Simulation summary

With r²SCAN, we obtain for SrCaZnP2 [Cmc21] an index of refraction for a-polarized light of 2.910, a refractive index nb (E ∥ b) of 2.834 and a n (E ∥ c) of 2.888.
Calculations on AgAu2PS4 [I222] with r²SCAN and r²SCAN+rVV10 yield an index of refraction for a-polarized light of 2.751, a refractive index nb (E ∥ b) of 2.729 and a n (E ∥ c) of 2.348.
With r²SCAN and r²SCAN+rVV10, we obtain for Sr2GeSe2S2 [Ama2] an index of refraction for a-polarized light of 2.309, a refractive index nb (E ∥ b) of 2.195 and a n (E ∥ c) of 2.309.
With r²SCAN, we obtain for the zinc beryllium telluride Zn3BeTe4 [I-42m] a refractive index n⊥ for polarisation normal to c of 2.764 and a n (E ∥ c) of 2.749.
With r²SCAN, we obtain for ordered MgTe0.8S0.2 [I-4m2] a refractive index n⊥ for polarisation normal to c of 2.194 and a n (E ∥ c) of 2.208.
With r²SCAN, we obtain for Ca4TbO(BO3)3 [Cm] an index of refraction (polarization at polar angle 27° from z, azimuth 180° from x) of 1.719, a refractive index nb (E ∥ b) of 1.748 and an index of refraction (polarization at polar angle 63° from z, azimuth 0° from x) of 1.756.
With r²SCAN, we obtain for ordered Mg0.5Hg0.5Te [I-42d] a refractive index n⊥ for polarisation normal to c of 2.754 and a n (E ∥ c) of 2.776.
Calculations on the calcium copper fluoride CaCu2F8 [I422] with r²SCAN yield a refractive index n⊥ for polarisation normal to c of 1.598 and a n (E ∥ c) of 1.676.
Calculations on the silver zinc gallium oxide AgZn2GaO4 [I-42m] with r²SCAN yield a refractive index n⊥ for polarisation normal to c of 2.230 and a n (E ∥ c) of 2.200.
With r²SCAN and r²SCAN+rVV10, we obtain for the indium telluride In2Te3 [Cc] an index of refraction (polarization at polar angle 86° from z, azimuth 180° from x) of 2.936, a refractive index nb (E ∥ b) of 2.961 and an index of refraction (polarization at polar angle 4° from z, azimuth 0° from x) of 3.032.
With r²SCAN, we obtain for the gallium vanadium oxide GaVO4 [I-4] a refractive index n⊥ for polarisation normal to c of 1.665 and a n (E ∥ c) of 1.680.
Calculations on SrAg2F8 [I422] with r²SCAN yield a refractive index n⊥ for polarisation normal to c of 1.573 and a n (E ∥ c) of 1.638.